Computed values

Cd2SSe in P-4m2; DFT (PBEsol); calculated band-gap energy: 0.65 eV
AlZnFe₂Co₄ in No. 123, 1/1 superlattice; SevenNet-0 (machine-learned potential); volume: 11.7 Å³ per atom